Computed values

Ag<sub>4</sub>Cu<sub>5</sub>O<sub>10</sub> (space group C2/m, no. 12) by r2SCAN+DMFT at 600 K, paramagnetic → largest instantaneous local moment along one axis by DMFT 1.01 μB
Fe<sub>4</sub>Rh<sub>3</sub>Pd (space group P4/mmm, no. 123) by r2SCAN+DMFT at 600 K with a fixed double counting, paramagnetic → largest instantaneous local moment along one axis by DMFT 2.96 μB, paramagnet's largest lasting local moment along one axis by DMFT 2.80 μB
Sr<sub>2</sub>MnZrO<sub>6</sub> (space group Fm-3m, no. 225) by PBEsol+DMFT at 600 K, paramagnetic → largest instantaneous local moment along one axis by DMFT 3.16 μB, paramagnet's largest lasting local moment along one axis by DMFT 2.96 μB, gap of the paramagnet by DMFT 2.8 eV
AgCuF3 (space group P-1) by r2SCAN+DMFT at 600 K, paramagnetic → largest instantaneous local moment along one axis by DMFT 0.97 μB, paramagnet's largest lasting local moment along one axis by DMFT 0.95 μB
YCu<sub>2</sub>O<sub>4</sub> (space group C2/c, no. 15) by r2SCAN+DMFT at 600 K, paramagnetic → largest instantaneous local moment along one axis by DMFT 0.91 μB, paramagnet's largest lasting local moment along one axis by DMFT 0.71 μB
Mg<sub>2</sub>V<sub>3</sub>S<sub>5</sub> (space group P-3m1, no. 164) by PBEsol+DMFT at 600 K, paramagnetic → largest instantaneous local moment along one axis by DMFT 3.03 μB, paramagnet's largest lasting local moment along one axis by DMFT 2.89 μB, gap of the paramagnet by DMFT 0.9 eV
Ag<sub>2</sub>Cu<sub>3</sub>O<sub>6</sub> (space group P-1, no. 2) by r2SCAN+DMFT at 600 K, paramagnetic → largest instantaneous local moment along one axis by DMFT 0.85 μB, paramagnet's largest lasting local moment along one axis by DMFT 0.33 μB, paramagnet's gap by DMFT 0.0 eV
Tl<sub>3</sub>PbNi<sub>4</sub>O<sub>14</sub> (space group R-3m, no. 166) by r2SCAN+DMFT at 600 K, paramagnetic → largest instantaneous local moment along one axis by DMFT 2.83 μB, paramagnet's largest lasting local moment along one axis by DMFT 2.79 μB
CrTiMoO<sub>6</sub> (space group P2<sub>1</sub>/c, no. 14) by PBEsol+DMFT at 600 K, paramagnetic → largest instantaneous local moment along one axis by DMFT 3.07 μB, paramagnet's largest lasting local moment along one axis by DMFT 2.90 μB, gap of the paramagnet by DMFT 0.4 eV
Mg<sub>3</sub>Mn<sub>2</sub>O<sub>5</sub> (space group I4/mmm, no. 139) by PBEsol+DMFT at 600 K, paramagnetic → largest instantaneous local moment along one axis by DMFT 4.85 μB, paramagnet's largest lasting local moment along one axis by DMFT 4.83 μB, gap of the paramagnet by DMFT 3.4 eV
KBa<sub>2</sub>RuNb<sub>2</sub>O<sub>9</sub> (space group P-3m1, no. 164) by PBEsol+DMFT at 600 K, paramagnetic → largest instantaneous local moment along one axis by DMFT 1.40 μB, paramagnet's largest lasting local moment along one axis by DMFT 0.85 μB, paramagnet's gap by DMFT 0.0 eV